DFT results

am-In2O3, O atom (bonded to 4 In at 2.02 to 2.36 Å), defect-free, quenched sample 4 by LAK on r²SCAN geometries (remark: such values missed their lab check; a learned potential made the glass) => quadrupole coupling C_Q of ¹⁷O 1.71 MHz
TiN (space group Fm-3m), in biaxial tension in (110), equal strains in the plane, free along its normal by RPBE => mean in-plane true stress (at 0.8% biaxial strain) 4.35 GPa, mean in-plane true stress (at 2% biaxial strain) 10.3 GPa, mean in-plane true stress (at 4% biaxial strain) 19.0 GPa, mean in-plane true stress (at 6% biaxial strain) 26.4 GPa, mean in-plane true stress (at 8% biaxial strain) 32.9 GPa
CuAu-ordered Ga0.5Al0.5As, molybdenum at an interstitial site, an ordered alloy by DD-RSH-CAM (remark: a lower state may be missing; this method missed its lab check on levels) => emission width at 300 K (electron capture at charge +1) 0.22 eV
amorphous HfO2 with 6.7 OH/nm², (cyclopentadienyl)tris(dimethylamido)hafnium adsorbed on a full inhibitor layer of methanesulfonic acid (bound by MeSO3H + OH* → CH3SO3* + H2O; 4.2 per nm²), less one molecule per cell,, 1.19 nm² cell, gas at 10 Pa by transition-state theory on ωB97M-V//r²SCAN+rVV10 (remark: not checked against measurements; one patch of a glass that a learned potential made; the reference layer relaxed to a lower form; with estimated vibrations) => log10 of the equilibrium fractional coverage by the intact molecule, ignoring reactions (250 °C) -6.1